Simulation summary

Q: What does r2SCAN give for an Al atom occupying an Ag lattice site in L12 Ag$_{3}$In (1 in 24) (remark: doubtful)?
A: The energy of substitution is 0.10 eV.

Q: What does optB88-vdW give for Sn substituting for Ga (site 3 of 3) in Ca2Cu3ZnGa4 in P-4m2 (1 in 16) (remark: doubtful: it includes the strain energy of another functional's geometry)?
A: The energy of substitution is 0.28 eV.

Q: What does r2SCAN give for a Ni atom occupying an Au lattice site (next to 3 Au) in La$_{2}$Au$_{3}$Cu in Pmm2, no. 25 (1 in 12)?
A: The energy of substitution is 1.11 eV.

Task: estimate the r2SCAN result for a N atom occupying an O lattice site (site 6 of 6) in CaLaFeSnO$_{6}$ in Pc, no. 7 (1 in 24) (remark: not the ground state).
Answer: energy of substitution 4.50 eV